diffusion of the interstitial N along the (101) twin boundary in MnP-type NiSi | RPBE (remark: not checked against measurements; some host atoms leave their sites in the lowest form) | segregation energy relative to the same defect in bulk NiSi (negative = favourable): -1.48 eV